{"formula": "cesium cobalt oxide Cs2CoO3", "sg": "Cmce", "case": "(021) face, Cs termination above O (out of CoO), Cs, O, Co (out of CoO), O and 2 O", "xc": "r2SCAN+U", "local moment on the oxygen atoms nearest the surface [Bohr magnetons]": 0.50, "local moment on the cobalt atoms nearest the surface [Bohr magnetons]": 2.82}
{"formula": "rubidium potassium iron fluoride Rb2KFeF6", "sg": "Fm-3m", "case": "(110) face, 2 F termination above Rb2KFeF2", "xc": "r2SCAN+U", "local moment on the iron atoms nearest the surface [Bohr magnetons]": 4.04}
{"formula": "Sr4Mn3O10", "sg": "Cmce", "case": "(010) surface, ending in O over Sr and Mn", "xc": "r2SCAN+U", "local moment on the manganese atoms nearest the surface [Bohr magnetons]": 2.44}
{"formula": "scandium iron germanide ScFeGe", "sg": "P-62m", "case": "(10-10) face, Sc termination above Ge", "xc": "r2SCAN", "local moment on the iron atoms nearest the surface [Bohr magnetons]": 2.86}
{"formula": "C20H28N8Na2NiO6", "sg": "P-1", "case": "(012) face, H (out of 3 H) termination above NH (out of CNH), C (out of C2NH2), CH, CNH2 (out of C2NH2), OH, C (out of CNH), C2O, 2 H (out of 3 H) and Na", "xc": "r2SCAN+rVV10", "local moment on the nickel atoms nearest the surface [Bohr magnetons]": 1.61}
{"formula": "silver chromium telluride Ag2CrTe4", "sg": "Imma", "case": "(011) face, half a layer of Ag termination above Ag and 2 Te", "xc": "r2SCAN+rVV10", "local moment on the chromium atoms nearest the surface [Bohr magnetons]": 3.03}
{"formula": "La4CuO7", "sg": "C2/m", "case": "(20-1) surface, ending in O over La", "xc": "r2SCAN", "local moment on the copper atoms nearest the surface [Bohr magnetons]": 0.42}
{"formula": "molybdenum chromium carbide Mo2Cr3C2", "sg": "C2/m", "case": "(001) face, half a layer of Cr termination above Mo", "xc": "r2SCAN", "local moment on the chromium atoms nearest the surface [Bohr magnetons]": 2.89}
{"formula": "copper gold fluoride CuAuF5", "sg": "P-1", "case": "(01-1) face, F termination above F and CuAuF", "xc": "r2SCAN", "local moment on the copper atoms nearest the surface [Bohr magnetons]": 0.74}
{"formula": "vanadium monoselenide", "sg": "P63/mmc", "case": "(11-20) face, Se termination above V", "xc": "r2SCAN", "local moment on the vanadium atoms nearest the surface [Bohr magnetons]": 2.25}
{"formula": "chromium tantalum selenide CrTa2Se6", "sg": "C2/m", "case": "(40-1) face, Se termination above Ta", "xc": "r2SCAN+rVV10", "local moment on the chromium atoms nearest the surface [Bohr magnetons]": 2.73}
{"formula": "strontium cobalt gold nitride Sr2CoAuN", "sg": "P4/mmm", "case": "(110) face, half a layer of Sr termination above CoAuN", "xc": "r2SCAN", "local moment on the cobalt atoms nearest the surface [Bohr magnetons]": 1.41}
{"formula": "Co3Ni8", "sg": "C2/m", "case": "(113) surface, ending in Co3Ni8 over Co3Ni8", "xc": "r2SCAN", "local moment on the nickel atoms nearest the surface [Bohr magnetons]": 0.84, "local moment on the cobalt atoms nearest the surface [Bohr magnetons]": 2.04}
{"formula": "CoCu2SiO5", "sg": "C2/m", "case": "(11-1) face, half a layer of Cu termination above Cu and O", "xc": "r2SCAN+U", "local moment on the copper atoms nearest the surface [Bohr magnetons]": 0.19, "local moment on the cobalt atoms nearest the surface [Bohr magnetons]": 2.50}
{"formula": "U-Ni-Sn compound UNi4Sn", "sg": "F-43m", "case": "(100) face, half a layer of U termination above 2 Ni", "xc": "r2SCAN", "local moment on the uranium atoms nearest the surface [Bohr magnetons]": 1.91}
{"formula": "titanium niobium sulfide TiNb3S6", "sg": "P6322", "case": "(0001) face, half a layer of Ti termination above 3 S", "xc": "r2SCAN", "local moment on the titanium atoms nearest the surface [Bohr magnetons]": 1.36}
{"formula": "farringtonite-type Co3(PO4)2", "sg": "P21/c", "case": "(001) surface, ending in half a plane of Co over O", "xc": "r2SCAN+U", "local moment on the cobalt atoms nearest the surface [Bohr magnetons]": 2.46}
{"formula": "calcite-type VBO3", "sg": "R-3c", "case": "(10-14) surface, ending in O over VBO", "xc": "r2SCAN+U", "local moment on the vanadium atoms nearest the surface [Bohr magnetons]": 1.52}
{"formula": "Sc-Mn-Ru compound Sc2Mn3Ru", "sg": "C2/m", "case": "(110) face, half a layer of Mn termination above Sc", "xc": "r2SCAN", "local moment on the manganese atoms nearest the surface [Bohr magnetons]": 4.06}
{"formula": "Gd2US5", "sg": "Pnma", "case": "(001) surface, ending in S over S and 2 S", "xc": "r2SCAN", "local moment on the uranium atoms nearest the surface [Bohr magnetons]": 1.80, "local moment on the gadolinium atoms nearest the surface [Bohr magnetons]": 6.97}
{"formula": "vanadium antimonide V5Sb4", "sg": "I4/m", "case": "(310) face, Sb termination above V, Sb and V", "xc": "r2SCAN", "local moment on the vanadium atoms nearest the surface [Bohr magnetons]": 1.99}
{"formula": "calcium chromium phosphide CaCr2P2", "sg": "I4/mmm", "case": "(001) face, half a layer of Ca termination above P", "xc": "r2SCAN", "local moment on the chromium atoms nearest the surface [Bohr magnetons]": 2.67}
{"formula": "strontium lanthanum iridium oxide SrLa2IrO6", "sg": "P21/c", "case": "(010) face, O termination above O and LaO", "xc": "r2SCAN", "local moment on the iridium atoms nearest the surface [Bohr magnetons]": 0.46}
{"formula": "Sr2Co2O5", "sg": "Cc", "case": "(010) surface, ending in 2 O over O", "xc": "r2SCAN", "local moment on the cobalt atoms nearest the surface [Bohr magnetons]": 2.59}
{"formula": "U-Cu-Ga compound UCuGa", "sg": "P63/mmc", "case": "(10-10) face, CuGa termination above 2 U", "xc": "r2SCAN", "local moment on the uranium atoms nearest the surface [Bohr magnetons]": 2.31}
{"formula": "copper tin fluoride CuSnF6", "sg": "P-1", "case": "(032) face, 3 F termination above CuSn", "xc": "r2SCAN", "local moment on the copper atoms nearest the surface [Bohr magnetons]": 0.69}
{"formula": "CuO2F3", "sg": "P2/m", "case": "(10-2) face, half a layer of Cu termination above OF", "xc": "r2SCAN+rVV10", "local moment on the copper atoms nearest the surface [Bohr magnetons]": 0.00, "local moment on the oxygen atoms nearest the surface [Bohr magnetons]": 0.51}
{"formula": "lanthanum iridium oxide La2IrO5", "sg": "I4/m", "case": "(121) face, O termination above O and LaIrO", "xc": "r2SCAN", "local moment on the iridium atoms nearest the surface [Bohr magnetons]": 1.14}
{"formula": "Gd2GeO5", "sg": "P21/c", "case": "(10-1) surface, ending in O over O and O", "xc": "r2SCAN", "local moment on the gadolinium atoms nearest the surface [Bohr magnetons]": 6.84}
{"formula": "YNi5", "sg": "P6/mmm", "case": "(10-11) surface, ending in half a plane of Ni over Ni and YNi2", "xc": "r2SCAN", "local moment on the nickel atoms nearest the surface [Bohr magnetons]": 0.74}
{"formula": "Mn3Pd7", "sg": "C2/m", "case": "(001) surface, ending in half a plane of Mn over Pd and Pd", "xc": "r2SCAN", "local moment on the manganese atoms nearest the surface [Bohr magnetons]": 4.29}
{"formula": "cerium cobalt germanide CeCo2Ge2", "sg": "I4/mmm", "case": "(103) face, Co termination above Ge", "xc": "r2SCAN", "local moment on the cobalt atoms nearest the surface [Bohr magnetons]": 0.54, "local moment on the cerium atoms nearest the surface [Bohr magnetons]": 0.92}